Calculated properties

We ran PBEsol on Pt9Cu3B5 (P-62m) and found that its density of states within about 0.4 eV of the Fermi level is 0.281 states/eV per atom.
When BiSbSc2Te6 (Cm) is calculated with PET-OMAD-S+D3(BJ) (machine-learned potential), the bulk modulus is 44 GPa.
We ran r2SCAN on AgCuGa2Pt4 (Cmmm) and found that its density of states within about 0.4 eV of the Fermi level is 0.247 states/eV per atom and its energy of mixing from Pt2CuGa and Pt2AgGa in the I4/mmm structure is 11.81 meV/atom.
When a neutral Pt vacancy in CrMn2Pt (P4/mmm) (32-atom cell, from the pure elements) is calculated with PBEsol (remark: doubtful), the formation energy is 3.9 eV.
When AgAu4Sr2Zn3 (P-4m2) is calculated with r2SCAN, the lattice constant a is 4.641 Å and the lattice constant c is 10.12 Å.
When the (110) facet of Fe3Ge (Fm-3m) (4.0 Å thick film) is calculated with r2SCAN, the surface energy is 1.7 J/m2.
We ran PBEsol on GaAl2P3 (Cc) and found that its formation energy is -0.5 eV/atom.
When a neutral In-on-Ga antisite (site 2 of 3) in AlGa3In4P8 (Pm) (32 atoms per supercell, pure elements as reference) is calculated with PBEsol, the formation energy is 0.4 eV.
When a neutral N vacancy defect in HNZr (F-43m) (cell size N_atoms = 48) is calculated with mBJ, the calculated widest gap near the Fermi level is 0.922 eV and the calculated gap between filled and empty levels is 0.000 eV.
We ran r2SCAN on MnSn4Te5 (I4) and found that its largest spin moment on one atom is 4.418 μB.
We ran HSEsol on ordered PdAl0.9375Ga0.0625 (Fm-3m) and found that its density of states within about 0.4 eV of the Fermi level is 0.284 states/eV per atom.
We ran PBEsol on Ru2Ni (Cmcm) and found that its density of states within about 0.4 eV of the Fermi level is 1.083 states/eV per atom.
When a B dopant on a P site in Co2LaPSi (I4mm) (substitution level 1/5) is calculated with PET-OMat-S (machine-learned potential), the substitution energy is 1.8 eV.
When Pd2PtYb (P4/mmm) is calculated with LDA (VWN), the density of states within about 0.4 eV of the Fermi level is 4.290 states/eV per atom.
When a neutral Pb vacancy defect (site 1 of 3) in ordered PbS0.75Te0.25 (Amm2) (cell size N_atoms = 32) is calculated with OFR2, the calculated widest gap near the Fermi level is 0.750 eV and the calculated gap between filled and empty levels is 0.000 eV.
We ran r2SCAN on P2SrZn2 (I4/mmm) and found that its electron effective mass is 0.27 m_e.